Experimentally, BiO4P (monoclinic, P21/c) has a formation enthalpy of -1173 kJ/mol. We ran MACE-MPA-0+D3(BJ) (machine-learned potential) on BiO₄P (Cmcm) and found that its formation energy is -2.2 eV/atom.